Calculated properties

When ordered In0.75Ga0.25N (Pm, no. 6) ((001)-plane biaxial strain: +1.5%) is calculated with LDA, the average volume per atom is 14.2 Å³/atom.

When Na6Cl5I (Cmmm, no. 65) ((001)-plane biaxial strain: +1.5%) is calculated with HSE06@PBE, the theoretical VBM–CBM gap is 5.61 eV.

When L12-ordered AgAu3 is calculated with EAM (force field), the modulus of rigidity (Hill average) is 32.22 GPa, the Young's modulus (Voigt–Reuss–Hill average) is 90.43 GPa, the second-order elastic constant C11 is 179.2 GPa, the second-order elastic constant C12 is 144.5 GPa, the second-order elastic constant C44 is 48.72 GPa and the Poisson's ratio (Hill) is 0.403.

When ordered Zr0.25Hf0.75O2 (P-4m2, no. 115) is calculated with GGA-PBE, the electron effective mass m* is 0.76 m0.

We ran GGA-PBE on TiVSi4 (F222) (at 3 GPa) and found that its a-axis length is 4.663 angstrom, its unit-cell parameter b is 8.063 angstrom, its c-axis length is 8.421 angstrom, its ρ_calc is 4.430 g/cm^3, its average distance from each atom to its closest neighbor is 2.489 angstrom and its shortest bond length from Ti to its first coordination sphere is 2.507 angstrom.

We ran PET-OMat-S (machine-learned potential) on Pt5InAs (P4/mmm) and found that its softest optical mode frequency at q = 0 (negative if unstable) is 60.90 1/cm.

When A15 V3Sn (Pm-3n, no. 223) is calculated with LDA (VWN), the electronic DOS in a window of about ±0.2 eV centered on the Fermi energy is 1.513 states/eV per atom.

We ran GGA-PBE on KLiNb2O6 (potassium lithium niobium oxide) (R3, no. 146) and found that its theoretical minimum direct band gap is 2.678 eV.

We ran EAM (force field) on the Co-Cu-Al compound Co4Cu3Al7 (P3m1, no. 156) (remark: doubtful: it relaxed to a cell whose proportions differ from the given one's by over 8%) and found that its modulus of rigidity (Hill average) is 31.84 GPa, its Young's modulus (Voigt–Reuss–Hill average) is 84.41 GPa, its second-order elastic constant C11 is 128.5 GPa, its second-order elastic constant C12 is 70.79 GPa, its second-order elastic constant C13 is 49.69 GPa and its second-order elastic constant C33 is 130.1 GPa.

When ordered In1.5Al0.5O3 (R3, no. 146) ((11-20)-plane biaxial strain: +1.5%) is calculated with r²SCAN (remark: doubtful), the direction-averaged hole mass m_h (harmonic mean) is 2.402 m0.

When Zr2GeSiO8 (I-4, no. 82) is calculated with MACE-MPA-0 (machine-learned potential), the ΔE_f is -2.94 eV per atom.

When In3GaTe2S2 (P3m1, no. 156) is calculated with PBE0@PBE, the theoretical minimum direct band gap is 1.679 eV.